Simulation summary

Calculations on one Kr atom in a-SiC:H (42 at.% H, Si₄₀C₄₄H₆₀) (at one cell's bottleneck, centred 1.42 Å from the nearest atom of the undisturbed glass, closest contact Kr to H 2.28 Å, at the transition state) with r2SCAN+rVV10 (remark: the glass is a bond-switching model) yield a q_Bader(Kr) of -0.01 e, a largest shift in position of a host atom of 1.00 Å and a deformation energy of the glass of 1.41 eV.